Calculated properties

Formula; Symmetry; System; Functional; Remark; ¹⁷⁷Hf Fermi contact hyperfine interaction [MHz]; Dipolar ¹⁷⁷Hf hyperfine coupling constant T (A∥ = a_iso + 2T) [MHz]
monoclinic HfO2; No. 14; complex of a substitutional niobium impurity at the hafnium site and a substitutional lutetium impurity at the hafnium site, charge -1, spin 1/2, about C1 symmetry, nucleus: Hf with 7 O at 2.06 to 2.25 Å, 3.44 Å from the atom with the most spin; r²SCAN on HSE06 geometries; "hardly checked against measurements for such a metal; the isotropic part lacks core polarization"; 8.22; -0.19